First-principles data

We ran LAK on r2SCAN geometries on an In atom (neighbours O at 2.06, 2.11, 2.12, 2.13 and 2.13 Å; nearest metal In at 3.19 Å; 3.07 Å from the defect) at interstitial H (charge 0; as H on metal; nearest metals Zn at 1.7 Å, In at 2.2 Å, Zn at 2.5 Å, Ga at 2.8 Å and In at 3.1 Å) in low-density a-InGaZnO4 (ρ = 5.24 g/cm³) (remark: a learned potential made the glass; the structure isn't a minimum in HSE06; the isotropic part lacks core polarization; this form is never the stable one in HSE06) and found that its ¹¹⁵In hyperfine tensor average (Axx + Ayy + Azz)/3 is -46.4 MHz, its ¹¹⁵In hyperfine coupling tensor principal component (smallest in magnitude) is -45.6 MHz, its ¹¹⁵In HFCC (intermediate-magnitude principal component) is -46.3 MHz and its principal ¹¹⁵In hyperfine coupling constant of greatest magnitude is -47.5 MHz. We ran HSE06+D3(BJ)//r2SCAN+rVV10 on a 6-atom Rh cluster on α-cristobalite SiO2(101) with 4.9 F per nm² (lowest form found, unreacted with the surface) (remark: the same calculation in r2SCAN+rVV10 missed its lab check; an atom lies within the surface) and found that its Eb/n relative to isolated adatoms (positive = attractive) is 1.97 eV. We ran r2SCAN+rVV10 on rev-vdW-DF2 geometries on an ordered monolayer of the phosphonic acid C6H6F9O3P (R-PO(OH)2 → RPO3H* + H*, R = 1H,1H,2H,2H-perfluorohexyl, H* on a surface anion) on bare monoclinic HfO2(-111) (2.29 molecules per nm², 1 per cell) (remark: not checked against measurements; protons moved, so the layer isn't quite the equation's product) and found that its energy of reaction per attached molecule starting from the unfunctionalised substrate and the gas (negative if downhill) is -4.56 eV. We ran transition-state theory on r2SCAN+rVV10 on (2,4-dimethylpentadienyl)(ethylcyclopentadienyl)ruthenium adsorbed on a full inhibitor layer of butanethiol (bound by BuSH → C4H9S* + ½ H2; 5.7 per nm²) on Ru (0001), bare (1.57 nm² slab cell, gas phase at 10 Pa) (remark: not checked against measurements; with estimated vibrations) and found that its log10 of the equilibrium site occupancy (fraction of sites) by the intact molecule at 250 °C, neglecting reactions is -10.7.